Calculated properties

TaVRh (space group Amm2); r2SCAN; mean Ta Bader volume: 16.1 Å^3; mean V Bader volume: 11.1 Å^3; mean Rh Bader volume: 17.9 Å^3
LiClO4·3H2O (space group P6_3mc); r²SCAN+rVV10; mean Li Bader volume: 2.9 Å^3; mean H Bader volume: 2.0 Å^3; mean Cl Bader volume: 5.5 Å^3; mean O Bader volume: 15.7 Å^3
lanthanum nickel germanide (LaNi6Ge4) (space group P-6m2); r2SCAN; mean La Bader volume: 19.4 Å^3; mean Ni Bader volume: 12.4 Å^3; mean Ge Bader volume: 15.0 Å^3
Ti-Rh-Zn compound TiRhZn6 (space group P-6m2); r2SCAN; mean Ti Bader volume: 11.1 Å^3; mean Rh Bader volume: 17.7 Å^3; mean Zn Bader volume: 13.8 Å^3
rubidium thallium fluoride (RbTl2F8) (space group C2/m); r2SCAN; mean Rb Bader volume: 23.8 Å^3; mean Tl Bader volume: 13.8 Å^3; mean F Bader volume: 13.6 Å^3
strontium tantalum niobium oxide (Sr2TaNb4O9) (space group P4/mmm); r2SCAN; mean Sr Bader volume: 16.9 Å^3; mean Ta Bader volume: 9.6 Å^3; mean Nb Bader volume: 12.3 Å^3; mean O Bader volume: 12.7 Å^3
Ba-Zn-In compound Ba6Zn2In (space group Immm); r2SCAN; mean Ba Bader volume: 40.1 Å^3; mean Zn Bader volume: 42.4 Å^3; mean In Bader volume: 67.4 Å^3
magnesium gold germanide (Mg2AuGe) (space group P4/mmm); r2SCAN; mean Mg Bader volume: 6.0 Å^3; mean Au Bader volume: 31.6 Å^3; mean Ge Bader volume: 28.0 Å^3
Ti-Ni-Pt compound TiNi3Pt4 (space group I4/mmm); r2SCAN; mean Ti Bader volume: 8.5 Å^3; mean Ni Bader volume: 10.4 Å^3; mean Pt Bader volume: 17.1 Å^3
Sr-Au-Ga compound Sr3Au3Ga (space group C2/m); r2SCAN; mean Sr Bader volume: 20.8 Å^3; mean Au Bader volume: 35.9 Å^3; mean Ga Bader volume: 21.0 Å^3
lithium gadolinium iridium oxide (LiGd2IrO6) (space group P2_1/c); r2SCAN; mean Li Bader volume: 2.9 Å^3; mean Gd Bader volume: 13.9 Å^3; mean Ir Bader volume: 11.0 Å^3; mean O Bader volume: 12.3 Å^3
magnesium tantalum molybdenum oxide (MgTaMoO6) (space group P4_2nm); r²SCAN+U; mean Mg Bader volume: 4.7 Å^3; mean Ta Bader volume: 9.0 Å^3; mean Mo Bader volume: 9.4 Å^3; mean O Bader volume: 13.0 Å^3
BaPd(SO4)2 (space group C2/m); r2SCAN; mean Ba Bader volume: 24.4 Å^3; mean Pd Bader volume: 20.1 Å^3; mean S Bader volume: 3.6 Å^3; mean O Bader volume: 15.9 Å^3
lanthanum platinum tin silicide (LaPtSnSi) (space group P2_1/m); r2SCAN; mean La Bader volume: 22.6 Å^3; mean Pt Bader volume: 24.6 Å^3; mean Sn Bader volume: 30.2 Å^3; mean Si Bader volume: 12.9 Å^3
Sc-Au-Ga compound Sc3Au2Ga3 (space group P-62m); r2SCAN; mean Sc Bader volume: 11.2 Å^3; mean Au Bader volume: 26.0 Å^3; mean Ga Bader volume: 22.0 Å^3
BaCeCl4 (space group C2/c); r²SCAN+U; mean Ba Bader volume: 26.7 Å^3; mean Ce Bader volume: 21.7 Å^3; mean Cl Bader volume: 31.5 Å^3
rubidium nickel cobalt sulfide (Rb2NiCo2S4) (space group Fmmm); r2SCAN; mean Rb Bader volume: 26.9 Å^3; mean Ni Bader volume: 13.6 Å^3; mean Co Bader volume: 13.7 Å^3; mean S Bader volume: 26.3 Å^3
Pd2V3TeS6 (space group P-62m); r2SCAN; mean Pd Bader volume: 19.2 Å^3; mean V Bader volume: 8.9 Å^3; mean Te Bader volume: 25.4 Å^3; mean S Bader volume: 18.3 Å^3
V-W-Mo compound VWMo (space group I4mm); r2SCAN; mean V Bader volume: 10.5 Å^3; mean W Bader volume: 17.8 Å^3; mean Mo Bader volume: 16.2 Å^3
NbVMn2 (space group Pmma); r2SCAN; mean Nb Bader volume: 15.6 Å^3; mean V Bader volume: 12.0 Å^3; mean Mn Bader volume: 14.9 Å^3
Y-Rh-Ga compound YRh2Ga2 (space group P4/nmm); r2SCAN; mean Y Bader volume: 15.7 Å^3; mean Rh Bader volume: 21.6 Å^3; mean Ga Bader volume: 14.9 Å^3
HfNb3 (space group Cmcm); r2SCAN; mean Hf Bader volume: 17.2 Å^3; mean Nb Bader volume: 19.6 Å^3
indium niobium telluride (InNbTe2) (space group P-6m2); r²SCAN+rVV10; mean In Bader volume: 33.9 Å^3; mean Nb Bader volume: 15.7 Å^3; mean Te Bader volume: 32.2 Å^3
Ba-Sr-Pt compound Ba5SrPt3 (space group P2/m); r2SCAN; mean Ba Bader volume: 39.7 Å^3; mean Sr Bader volume: 36.3 Å^3; mean Pt Bader volume: 49.5 Å^3